Formula	Symmetry	System	Functional	Remark	Result
Co₅Li	No. 123	-	HSE06 hybrid DFT	-	formation energy per atom 0.0 eV/atom
Pt₂NiAl₃	No. 160	+1% biaxial strain parallel to (112̄0), zero out-of-plane strain	r2SCAN meta-GGA	-	mean nearest-neighbour (NN) spacing 2.516 angstrom; shortest center-to-vertex distance in the Pt coordination polyhedron 2.493 angstrom; distance from Pt to its farthest first-shell neighbor 2.623 angstrom
B2 MnPd	Pm-3m	+2.4% biaxial strain in the (001) plane	r2SCAN meta-GGA	not the ground state	crystallographic density D_x 8.855 g/cm^3; mean nearest-neighbour (NN) spacing 2.701 angstrom; shortest center-to-vertex distance in the Pd coordination polyhedron 2.701 angstrom; distance from Pd to its farthest first-shell neighbor 2.701 angstrom; ε_⊥ (normal to the (001) plane) -4.133 %
K2AcLaO4	P2/m	-	HSE06 hybrid DFT	-	theoretical lowest direct bandgap 4.981 eV; harmonic average of the effective mass of holes over crystal directions 1.241 m0
Si₃Sb₄	No. 176	-	PET-OMat-S (machine-learned potential)	without LO-TO splitting	highest-frequency Γ mode without LO–TO splitting 321 cm^-1
Cd₅Se₃Te₂	No. 44	(010) plane strained biaxially by +0.8%	r2SCAN meta-GGA	-	lowest zone-center optical phonon frequency (negative if imaginary) 30.21 cm^-1
Ga₅AlAs₄N₂	No. 156	-	HSE06 hybrid DFT	-	theoretical VBM–CBM gap 0.0 eV
KBeAs	No. 187	same cell size and shape as KBeP	PET-MAD-S 1.6+D3(BJ) (machine-learned potential)	-	lowest zone-center optical phonon frequency (negative if imaginary) 119.9 cm^-1
CaSnSSe	No. 25	-	HSE06 hybrid DFT	-	effective mass of electrons 0.19 m0
LiBa2CuBi2	P-6m2	-	HSE06 hybrid DFT	-	theoretical lowest direct bandgap 0.457 eV; harmonic average of the effective mass of holes over crystal directions 0.080 m0
Sn3Si2	R3m	-	GFN1-xTB (tight binding)	-	cell volume per atom 29 A^3/atom
B2NP	P-4m2	+2.4% biaxial strain in the (001) plane	PET-OMat-S (machine-learned potential)	-	cell volume per atom 9 A^3/atom